DFT results

Mo2Te3 in C2/m | rev-vdW-DF2 | formation energy -0.2 eV/atom
tetragonal zirconium telluride (ZrTe) in #129 | r2SCAN meta-GGA | formation energy -1.0 eV/atom
hexagonal V-Ru compound VRu3 in #194 | r2SCAN meta-GGA | formation energy -0.1 eV/atom
orthorhombic CuHg2PCl2 in #43 | HSE06 hybrid DFT | formation energy -0.5 eV/atom